| formula | system | functional | remark | apparent barrier (transition state vs. separated reactants) [eV] | surface reaction barrier starting from the adsorbed state [eV] | E_TS(inhibited) − E_TS(uninhibited), each at its best site [eV] |
|---|---|---|---|---|---|---|
| hydroxylated w-ZnO(0001) with 5.6 bridging OH nm⁻² | reaction Hf(NMe2)4 → Hf(NMe2)3* + NMe2* (Hf(NMe2)4 = tetrakis(dimethylamido)hafnium) at a full inhibitor layer of aniline (bound by aniline + OH* → C6H6N* + H2O; 4.9 per nm²), A = 1.44 nm² per cell | optB88-vdW//r2SCAN+rVV10 | not checked against measurements; from a constrained structure, not a true saddle; the polar slab has an unscreened field | 7.42 | 8.30 | 10.31 |